First-principles data

* CdHg3Zn2Te6 [P3m1]: SevenNet-l3i5 (machine-learned potential) G_H 12.71 GPa, E_VRH 34.10 GPa, single-crystal elastic constant C11 51.70 GPa, single-crystal elastic constant C12 30.06 GPa, single-crystal elastic constant C13 23.13 GPa, single-crystal elastic constant C33 68.00 GPa